First-principles data

CsGeI3 (space group R3m) was studied in GGA-PBE, where its magnetic moment per atom equals 0.0 μB/atom.